LDA predicts that a (001)-oriented surface of marcasite-type NiSb$_{2}$ (11.7 Å film) has a surface energy of 1.27 J/m2. PBE+D4 gives a (010)-oriented surface of LaKC$_{2}$O$_{6}$ (Cm) (5.2 Å film) (remark: doubtful: it includes the strain energy of another functional's geometry) a surface energy of 0.46 J/m2. PW91 gives a (10$\bar{1}$0)-oriented surface of alpha-AlLiO$_{2}$ (8.2 Å film) (remark: doubtful: it includes the strain energy of another functional's geometry) a surface energy of 3.37 J/m2. MACE-MPA-0 (machine-learned potential) gives a (0001)-oriented surface of beta-Si$_{3}$N$_{4}$ (P6$_{3}$/m) (4.4 Å film) a surface energy of 2.65 J/m2. In the lab, Si3N4 (phase not stated) shows a mean surface energy of 1.8 J/m² (clean powder surface). PBEsol gives a (10$\bar{1}$0)-oriented surface of titanium molybdenum nitride (TiMoN$_{2}$) (P$\bar{3}$m1) (9.8 Å film) a surface energy of 2.22 J/m2. PET-OMAD-S (machine-learned potential) predicts that the (11-20) surface of ZrMoP2 (P-6m2) (6.6 Å film) has a surface energy of 2.19 J/m2. PBE predicts that the (010) surface of W2TiVO8 (Cmmm) (6.9 Å film) (remark: doubtful) has a surface energy of 0.73 J/m2. PET-OMat-S (machine-learned potential) predicts that a (001)-oriented surface of Pd$_{2}$TeS$_{3}$ (P2$_{1}$) (6.2 Å film) (remark: doubtful: the cells may differ in a second way, such as a distortion that only some of them made, so their differences needn't come from the stated change) has a surface energy of -0.06 J/m2. PBEsol predicts that a (11$\bar{2}$0)-oriented surface of In$_{5}$As$_{3}$Sb$_{2}$ (R3m) (4.4 Å film) has a surface energy of 0.39 J/m2. PBE gives a (110)-oriented surface of thortveitite-type In$_{2}$Si$_{2}$O$_{7}$ (10.5 Å film) a surface energy of 0.77 J/m2. MACE-MPA-0 (machine-learned potential) predicts that the (11-20) surface of Co2Cu (P-3m1) (4.9 Å film) has a surface energy of 2.15 J/m2. PET-OMAD-S (machine-learned potential) predicts that the (010) surface of MnP-type PdGe (Pnma) (5.3 Å film) has a surface energy of 1.26 J/m2. PBE gives the (0001) surface of Li5Sn2 (R-3m) (13.2 Å film) a surface energy of 0.73 J/m2. Tersoff (force field) gives a (10$\bar{1}$0)-oriented surface of hexagonal GaN (8.3 Å film) a surface energy of 1.83 J/m2. PBE gives the (11-20) surface of wurtzite MgTe (P63mc) (6.9 Å film) a surface energy of 0.31 J/m2. PBE predicts that the (11-20) surface of TaNbCN (R3m) (4.7 Å film) (remark: doubtful: it includes the strain energy of another functional's geometry) has a surface energy of 2.89 J/m2.